First-principles data

an As vacancy with added H near the interface of Al2O3 on Ga-terminated GaAs(001) (1.7 Å into the GaAs from interface 1, the upper cation-terminated (001) face of GaAs against Al2O3) was studied in DFT-r2SCAN (remark: one site in one model; a metastable level in HSE06; the passivant doesn't stay bonded at the defect; includes a wider rearrangement of the stack; its depth differs with its charge; the same calculation in HSE06 missed its lab check), where its thermodynamic charge-state transition energy (+4/+3) from the valence band top of GaAs equals 0.09 eV, its thermodynamic charge-state transition energy (+2/+1) from the valence band top of GaAs equals 0.20 eV and its thermodynamic charge-state transition energy (+1/0) from the valence band top of GaAs equals 0.00 eV.
InGaZnO4 (R3m) with Sc on 6.25% of the Ga sites (7.7×10²⁰ cm⁻³) (crystal with Ga and Zn in separate layers, periodic array of neutral dopants, at the undoped r2SCAN lattice, site symmetry 3m) was studied in DFT-r2SCAN (remark: not checked against measurements), where its average Sc nearest-neighbor distance equals 2.031 Å, its minimum nearest-neighbor bond length d_min of Sc equals 2.004 Å, its largest first-shell Sc–neighbor separation equals 2.079 Å, its Sc off-center displacement equals 0.02 Å and its mean nearest-neighbour distance at the substitution site in the pristine host equals 1.932 Å.
Within PBEsol on HSE06 geometries, the Sn-H pair (Sn_Ge–Hᵢ) in zinc-blende SiGe (space group #216) (an ordered alloy, charge 0, spin 1/2, about C3v symmetry, nucleus: Ge with 4 Si at 2.40 Å, 4.04 Å from the atom with the most spin, mean of 3 alike) (remark: this charge is never the stable one; sensitive to the k-mesh) is found to have a site spin magnetisation (Voronoi-cell integration) of 0.018 electrons.
Within DFT-r2SCAN, the P-H pair (P_Te–Hᵢ) in sphalerite ZnTe (charge 0, C3v symmetry, atom: the defect's H, with 1 P as neighbours) (remark: the defect has a further local mode, which wasn't calculated) is found to have a maximum eigenvalue of the atom's 3×3 on-site Hessian block (all other atoms frozen) of 17.9 eV/Å², an intermediate principal value of the onsite force-constant tensor Φii (all other atoms clamped) of 0.96 eV/Å², an on-site IFC (softest axis, other atoms fixed) of 0.95 eV/Å² and a harmonic ZPE(H) − ZPE(D) of 57 meV.
Ir on Zn's site in wurtzite ZnO (space group P63mc) (net spin 2 μB at charge +1 and 3 μB at charge 0) was studied in HISS (remark: a lower electronic state was found; one vibration describes it poorly; such values missed their lab check), where its Huang–Rhys factor on the q = +1 potential energy surface, starting from the q = 0 structure equals 41, its effective mode energy in charge state +1, one-dimensional +1/0 configuration coordinate equals 39 meV, its effective mode energy in charge state 0, one-dimensional +1/0 configuration coordinate equals 36 meV and its PL FWHM (0 K, hole capture, initial charge 0) equals 0.33 eV.
Within HISS, an Y-for-Ti substitution in rutile TiO₂ (net spin 1 μB at charge 0 and 0 μB at charge -1) (remark: depends on the cell's size; from an extrapolated curve; such barriers missed their lab check, and real ones can be far lower) is found to have a Marcus barrier for electron capture in charge state 0 of 0.53 eV.
Within RPBE, a lone Mn ad-atom on Pd(100) (remark: the same calculation in r2SCAN+rVV10 missed its lab check on barriers; the slab's magnetism may be an artefact) is found to have an adatom migration barrier for hopping in the most favorable direction of 0.729 eV and a surface exchange barrier of 0.631 eV.
The Al-Al pair (Al_Si–Al_Si) in sinoite (Si₂N₂O) (charge 0, spin 1, about C1 symmetry, nucleus: Si with 1 O at 1.61 Å and 3 N at 1.71 to 1.73 Å, 1.73 Å from the atom with the most spin) was studied in DD-PBE0 on HSE06 geometries (remark: the isotropic part lacks core polarization), where its isotropic ²⁹Si hyperfine parameter A_iso equals 15.0 MHz and its A_dip(²⁹Si) (A∥ = A_iso + 2A_dip) equals -0.29 MHz.
the gas-phase protolysis MoH2Cp2 + (CH3)3CNH2 → MoH((CH3)3CNH)Cp2 + H2 was studied in transition-state theory with Eckart tunneling on ωB97M-V//ωB97X-D3(BJ) (remark: this method missed its lab check on rates), where its log10 of the per-collision reaction probability at 100 °C in the high-pressure limit equals -44.8, its log10 of the per-collision reaction probability at 200 °C in the high-pressure limit equals -36.6, its log10 of the per-collision reaction probability at 300 °C in the high-pressure limit equals -31.2 and its log10 of the per-collision reaction probability at 400 °C in the high-pressure limit equals -27.4.
Within r²SCAN on HSE06 geometries, the Nb-vacancy pair (Nb_Zr–Va_O) in baddeleyite (ZrO₂) (charge -2, spin 1/2, on the O site with 4 Zr at a mean 2.21 Å, about C1 symmetry, nucleus: Zr with 6 O at 2.11 to 2.24 Å, 3.12 Å from the atom with the most spin) (remark: hardly checked against measurements for such a metal; the isotropic part lacks core polarization; in a test radical the isotropic part was over 25% off the all-electron value) is found to have a ⁹¹Zr dipolar hyperfine term T (A∥ = a_iso + 2T) of 3.46 MHz.
F on C's site next to Ti on Si's site in 4H-SiC (space group P63mc) (4H polytype, charge 0, spin 1/2, on the hexagonal site of Si and the quasi-cubic site of C, about Cs symmetry, nucleus: Ti with 3 C at 1.99 to 2.08 Å and 1 F at 2.02 Å, part of the defect and with the most spin) was studied in r²SCAN on HSE06 geometries (remark: not checked against measurements), where its quadrupole coupling constant eQV_zz/h for titanium-47 equals 23.2 MHz.
Within DFT-r2SCAN, a Si-for-Al substitution in theta-Al₂O₃ (on the Al site with 4 O neighbours at a mean 1.77 Å, net spin 1 μB at charge 0 and 0 μB at charge -1) (remark: one charge is never the lowest (negative U); from an extrapolated curve; such barriers missed their lab check, and real ones can be far lower) is found to have a Marcus barrier for electron capture in charge state 0 of 0.33 eV and a Marcus activation energy for hole capture by the defect in charge state -1 of 2.12 eV.